F on the O site adjacent to an O vacancy (F_O–V_O) in cubic O3Y2 [Ia-3] (charge 0, spin 1/2, about C1 symmetry, nucleus: Y with 6 O at 2.26 to 2.34 Å, 3.75 Å from the atom with the most spin) was studied in HSE06 (remark: hardly checked against measurements for such a metal; the orbital term is left out, and may be large; the isotropic part lacks core polarization), where its ⁸⁹Y HFC principal value (smallest in magnitude) equals -11.4 MHz, its intermediate-magnitude principal component of A(⁸⁹Y) equals -11.8 MHz and its largest-magnitude principal value of the ⁸⁹Y hyperfine tensor equals -14.4 MHz.